{"formula": "rhombohedral Y4HfSi3O14", "sg": "R-3m, no. 166", "xc": "SevenNet-0+D3(BJ) (machine-learned potential)", "bulk modulus [GPa]": 219}